First-principles data

r2SCAN run on tetragonal Mg9Co3Ga4O9 [P4/mmm] (remark: the magnetic order is undecided) finished: net magnetic moment = 0.0 μB per atom